Calculated properties

Au1 La1 S1 Se2 Sr1 in #63
functional: r2SCAN and r2SCAN+rVV10
electronic permittivity: 7.17
refractive index: 2.68
birefringence: 0.134
reflectance below the gap: 0.208
electronic polarisability: 24.7 Å³ per formula unit
highest polar longitudinal frequency: 249 cm-1

Tb4FeGa6Ge6 in Im-3m
functional: r2SCAN
mean phonon frequency (Tb): 97 cm-1
mean phonon frequency (Fe): 159 cm-1
mean phonon frequency (Ga): 130 cm-1
mean phonon frequency (Ge): 141 cm-1